First-principles data

r²SCAN predicts that tetragonal triiron boride in #82 has an enthalpy of formation of -0.15 eV/atom. r2SCAN, with faces that a learned potential relaxed and DFT didn't gives Cs4CaIn2As4 in Pccm an E$_{form}$ of a 5 nm particle from MLFF-relaxed slabs not re-relaxed in DFT of -0.649 eV/atom. r²SCAN gives F30 Ge1 Hf1 Mg4 Sn4 in #1 a STH level depth of 3.22 eV and a self-trapping energy of the hole polaron of 1.68 eV. r²SCAN gives the (01$\bar{1}$2) surface of C4 Hf1 W3 in #160 an E$_{surf}$ of 2.93 J m⁻². HSE06 predicts that Lu2 O5 Ti1 in #63 has a calculated electronic band gap of 4.80 eV. r2SCANh predicts that Ga5 Ho3 in #63 (remark: 4f moments left out) has a total magnetic moment per atom of 0.00 μB/atom. r²SCAN predicts that Tc2 Ti1 V2 in #123 has a ρ$_{calc}$ of 8.22 g/cc, an energy relative to the most stable decomposition products of 18 meV/atom, a cohesive energy per atom of 5.77 eV/atom and a DOS(E$_F$) of 0.49 per eV per atom. r²SCAN gives the (100) surface of Cs4Be3As2S2 in Cccm a semilocal IP of 1.20 eV and an electron affinity χ from a semilocal functional of -0.52 eV. r²SCAN predicts that Ba1 Nd4 Os5 Si15 in #79 has a ρ$_{calc}$ of 7.59 g/cc, an energy relative to the most stable decomposition products of 66 meV/atom and a DOS(E$_F$) of 0.32 per eV per atom. r2SCAN+rVV10 predicts that Fe1 Ni1 Sb2 Ti1 Zr1 in #160 has a ρ$_{calc}$ of 7.76 g/cc, an energy relative to the most stable decomposition products of 1 meV/atom and a cohesive energy per atom of 5.02 eV/atom. r²SCAN predicts that NdYGaAlO6 in P-1 has a shear modulus of 104 GPa and an elastic modulus of 266 GPa. r²SCAN gives Be3 C3 Sc2 in #193 an enthalpy of formation of -0.26 eV/atom. GGA-PBEsol predicts that Au4 N2 Ti3 in #164 has a ρ$_{calc}$ of 12.97 g/cc, an energy relative to the most stable decomposition products of 52 meV/atom and a DOS(E$_F$) of 0.55 per eV per atom. BEEF-vdW, on RPBE's structures gives the (100) surface of Bi2 Rh1 in #205 (slab: large) an adsorption energy ΔE$_{ads}$ of OH calculated with the BEEF-vdW functional of 0.46 eV, an adsorption energy ΔE$_{ads}$ of OOH calculated with the BEEF-vdW functional of 3.49 eV and an OH adsorption energy minus OOH adsorption energy using the BEEF-vdW functional of -3.03 eV. r²SCAN gives Co1 Ge1 O4 in #109 a largest atomic magnetic moment of 0.65 μB, a magnetization of 0.22 T, a modulus of the electron spin polarization P(E$_F$) of 100 % and an energy advantage of parallel spin alignment over the best alternative arrangement of 10.6 meV per magnetic atom. band alignment (HSE06, as a correction to r2SCAN+rVV10) gives the (100) surface of ordered Cd$_{0.5}$Zn$_{0.5}$Se in #115 a HSE06 driving force for photocatalytic H₂ evolution at pH 7 of -0.24 eV, an OER driving force of photogenerated holes at pH 7 from HSE06 of 0.92 eV and a lower of the HER and OER driving forces at pH 7 for the most stable facet (HSE06) of -0.24 eV.